DFT results

r²SCAN+rVV10 run on AlCl3 adsorbed on dehydrated a-SiO2 with strained, exposed Si sites and a free OH density of 1.4 nm⁻², coverage 0.69 per nm², reacted: split into AlCl2 (on O) and Cl (on Si), 1 Al-Cl bond opened (remark: this method missed its lab check; one small patch, and a learned potential made the glass; counts from the monomer, though the vapour can be largely dimers; the surface is metastable, as it has a lower form; other products may be lower) finished: reactive adsorption energy E_ads vs. gas-phase adsorbate (more negative = stronger binding) = -2.98 eV
ωB97M-V//r²SCAN+rVV10 run on HfBr4 on the 2×1 reconstructed Si(100) surface terminated by one Cl per dimer atom, coverage 0.85 per nm², reacted: split into HfClBr3 (with Cl from the surface, unbound) and Br (on Si), 1 Br-Hf bond opened (remark: not checked against measurements; other products may be lower) finished: reactive adsorption energy E_ads vs. gas-phase adsorbate (more negative = stronger binding) = -0.50 eV
rev-vdW-DF2 run on CH3F adsorbed on bare cubic TaN(100), distorted, coverage 0.65 per nm², reacted: split into CH3 (on Ta) and F (on Ta), 1 C-F bond opened (remark: the same calculation in r2SCAN+rVV10 missed its lab check; the thin slab distorts; the surface is metastable, as it has a lower form; other products may be lower) finished: reactive adsorption energy E_ads vs. gas-phase adsorbate (more negative = stronger binding) = -3.33 eV
ωB97M-V//r²SCAN+rVV10 run on Zr(NMe2)4 adsorbed on amorphous Al2O3 with 7.2 OH per nm², coverage 0.45 per nm², reacted: ZrC8H25N4 (with H from the surface, on O) (remark: not checked against measurements; one small patch, and a learned potential made the glass; the surface is metastable, as it has a lower form; other products may be lower) finished: reactive adsorption energy E_ads vs. gas-phase adsorbate (more negative = stronger binding) = -2.88 eV